r²SCAN+rVV10 shifted to the HSE06 gap run on C26H39Cl2N2O4Y [C2] finished: refractive index at long wavelengths = 1.68, electronic permittivity = 2.82, refractive index at 589 nm = 1.71, birefringence at long wavelengths = 0.136, birefringence at 589 nm = 0.158, Abbe number = 30
DFT (r2SCAN) run on FrCuF3 [#140] finished: formation energy = -2.30 eV/atom
DFT (r2SCAN) run on potassium lead sulfate (K2Pb(SO4)2) [#166] finished: electron effective mass = 1.20 m_e
r²SCAN+rVV10 shifted to the HSE06 gap run on Rb3K2TlCl6 [#12] finished: refractive index at long wavelengths = 1.64, electronic permittivity = 2.68, refractive index at 589 nm = 1.66, birefringence at long wavelengths = 0.004, birefringence at 589 nm = 0.004, Abbe number = 35
r²SCAN+rVV10 run on Tl3AsSeS3 [P63] finished: volume = 29.4 Å³/atom
DFT (r2SCAN) run on LaSc5Rh4 [#123] finished: shear modulus = 43.4 GPa, Young's modulus = 112 GPa, Poisson ratio = 0.29, density = 6.70 g/cm³, hydrostatic bulk modulus = 88.7 GPa, universal anisotropy index = 0.14
r²SCAN+U shifted to the HSE06 gap run on BaMnVF7 [#15] finished: refractive index at 589 nm (along c) = 1.57, refractive index at 589 nm (along a) = 1.59, refractive index at 589 nm (along b) = 1.62
r²SCAN+rVV10 run on LaBiTe [#129] finished: calculated band gap = 0.00 eV
DFT (r2SCAN) run on LaMg5Ga3 [Cmcm] finished: interband ε2 (0.5 eV) = 74, interband ε2 (0.75 eV) = 56, interband ε2 (1 eV) = 53, interband ε2 (1.25 eV) = 37, interband ε2 (1.5 eV) = 32, interband ε2 (2 eV) = 23
DFT (r2SCAN) run on HfTiCu [#129] finished: elastic constant (C11) = 213 GPa, elastic constant (C12) = 76.8 GPa, elastic constant (C13) = 101 GPa, elastic constant (C33) = 181 GPa, elastic constant (C44) = 72.5 GPa, elastic constant (C66) = 53.1 GPa
DFT (r2SCAN) run on Cr2GeN [R-3m] finished: bulk modulus = 136 GPa
DFT (r2SCAN) run on LiNi3Si [#63] finished: unscreened plasma energy of free electrons = 4.61 eV, least unscreened plasma energy over polarisations = 4.37 eV, lowest plasmon = 18.71 eV, plasmonic quality −ε1/ε2 at 633 nm = 0.32, sunlight absorbed by an opaque piece = 38 %, daylight through a 10 nm film = 31 %